DFT results

[DFT-PBEsol] 4H-SiC, point defect Pd_C, polytype 4H, site C_h, charge state 0 (remark: from a small supercell, whose images affect the defect strongly): on-site force constant of Pd (softest direction) = 13.1 eV/Å², on-site force constant of Pd (intermediate direction) = 14.6 eV/Å², on-site force constant of Pd (stiffest direction) = 23.0 eV/Å²